Computed values

HSEsol predicts that the (101) surface of IrPtSn4 (P4/mmm) (14.8 Å film) has a density of electronic states g(E) within roughly 0.2 eV on either side of the Fermi level of 0.229 states/eV per atom.

hybrid DFT (HSE06) predicts that the (101̄0) facet of hexagonal InPd₂Sr (P6₃/mmc) (11.9 Å film) has a density of electronic states g(E) within roughly 0.2 eV on either side of the Fermi level of 0.385 states/eV per atom.

DFT (r2SCAN) predicts that the (110) facet of tetragonal Al₅Rh₄Nb (P4/mmm) (6.3 Å film) has a density of electronic states g(E) within roughly 0.2 eV on either side of the Fermi level of 0.584 states/eV per atom.

DFT (LDA) predicts that the (100) facet of monoclinic Bi₄Sn₂In₅ (P2/m) (8.3 Å film) has a density of electronic states g(E) within roughly 0.2 eV on either side of the Fermi level of 0.495 states/eV per atom.

DFT (PBEsol) predicts that hexagonal MoTaN₂ (P6̄m2) has a density of electronic states g(E) within roughly 0.2 eV on either side of the Fermi level of 0.367 states/eV per atom, an arithmetic mean of the Voigt and Reuss shear moduli of 239.1 GPa, an aggregate Young's modulus Y (VRH) of 588.6 GPa, a single-crystal elastic constant C11 of 596.9 GPa, a single-crystal elastic constant C12 of 230.0 GPa and a single-crystal elastic constant C13 of 205.6 GPa.

r2SCAN+rVV10 gives the (110) surface of Y4IrAg3 (P4/mmm) (4.9 Å film) a density of electronic states g(E) within roughly 0.2 eV on either side of the Fermi level of 0.773 states/eV per atom.

DFT (PBEsol) predicts that the (010) surface of ZrTiNbN3 (C2/c) (4.7 Å film) has a density of electronic states g(E) within roughly 0.2 eV on either side of the Fermi level of 0.613 states/eV per atom.

DFT (r2SCAN) gives the (110) facet of Heusler Ru₂TiSi (6.3 Å film) a density of electronic states g(E) within roughly 0.2 eV on either side of the Fermi level of 0.564 states/eV per atom.

DFT (r2SCAN) predicts that the (110) surface of Sr2CaMg3 (P4/mmm) (5.7 Å film) has a density of electronic states g(E) within roughly 0.2 eV on either side of the Fermi level of 0.935 states/eV per atom.

vdW-DF3-opt2 gives the (001) facet of orthorhombic Al₅Ru₆Mo (Immm) (6.3 Å film) a density of electronic states g(E) within roughly 0.2 eV on either side of the Fermi level of 0.784 states/eV per atom.

DFT (PBEsol) gives the (001) facet of bcc V (8.9 Å film) a density of electronic states g(E) within roughly 0.2 eV on either side of the Fermi level of 1.028 states/eV per atom.

r2SCAN+rVV10 predicts that the (100) facet of orthorhombic SnCuBaSb (Cmcm) (11.8 Å film) has a density of electronic states g(E) within roughly 0.2 eV on either side of the Fermi level of 0.503 states/eV per atom.

r2SCAN+SOC gives La2Y3 (R-3m) a density of electronic states g(E) within roughly 0.2 eV on either side of the Fermi level of 1.241 states/eV per atom.

hybrid DFT (HSE06) gives the (001) facet of monoclinic Bi₂Rh (P2₁/c) (9.3 Å film) a density of electronic states g(E) within roughly 0.2 eV on either side of the Fermi level of 0.499 states/eV per atom.

BEEF-vdW gives the (110) facet of tetragonal InIrY₂ (P4/mmm) (12.1 Å film) (remark: doubtful) a density of electronic states g(E) within roughly 0.2 eV on either side of the Fermi level of 0.641 states/eV per atom.

DFT (PBEsol) predicts that the (112̄0) facet of rhombohedral FeLaSi₂ (R3̄m) (5.9 Å film) (remark: doubtful) has a density of electronic states g(E) within roughly 0.2 eV on either side of the Fermi level of 1.034 states/eV per atom.

hybrid DFT (HSE06) predicts that the (101̄0) facet of hexagonal Pd₆Ca₂Ge₃ (P6̄2m) (18.9 Å film) has a density of electronic states g(E) within roughly 0.2 eV on either side of the Fermi level of 0.352 states/eV per atom.

HISS gives the (100) facet of orthorhombic FeMnGe (Pnma) (12.8 Å film) a density of electronic states g(E) within roughly 0.2 eV on either side of the Fermi level of 0.268 states/eV per atom, a spin polarization P close to the Fermi level of 7.04 % and a maximum local spin moment of 4.106 μB.

DFT (PBEsol) gives the (010) facet of orthorhombic Al₂Mn (Fddd) (5.9 Å film) a density of electronic states g(E) within roughly 0.2 eV on either side of the Fermi level of 0.678 states/eV per atom, a spin polarization P close to the Fermi level of -63.35 % and a maximum local spin moment of 2.408 μB.

DFT (PBEsol) predicts that the (110) facet of tetragonal ZnCo₄ (I4/m) (7.8 Å film) has a density of electronic states g(E) within roughly 0.2 eV on either side of the Fermi level of 1.244 states/eV per atom, a spin polarization P close to the Fermi level of -70.77 % and a maximum local spin moment of 1.856 μB.

hybrid DFT (HSE06) predicts that the (110) surface of PdPt3Ge2 (Pmc21) (9.9 Å film) has a density of electronic states g(E) within roughly 0.2 eV on either side of the Fermi level of 0.268 states/eV per atom.

hybrid DFT (HSE06) predicts that the (001) surface of Ti8Ir2Ga (C2/m) (11.9 Å film) has a density of electronic states g(E) within roughly 0.2 eV on either side of the Fermi level of 0.567 states/eV per atom.

SG4 predicts that the (010) facet of monoclinic ZnIrZr₂ (P2₁/m) (8.6 Å film) has a density of electronic states g(E) within roughly 0.2 eV on either side of the Fermi level of 0.704 states/eV per atom.

DFT (PBEsol) gives orthorhombic Pt₃Ba₂ (Cmce) a density of electronic states g(E) within roughly 0.2 eV on either side of the Fermi level of 0.321 states/eV per atom, an arithmetic mean of the Voigt and Reuss shear moduli of 26.90 GPa, an aggregate Young's modulus Y (VRH) of 72.63 GPa, a Voigt-Reuss-Hill Poisson ratio ν_VRH of 0.350, a longitudinal sound velocity vl (polycrystalline) of 3.151 km/s and a transverse wave speed cT in a polycrystalline solid of 1.514 km/s.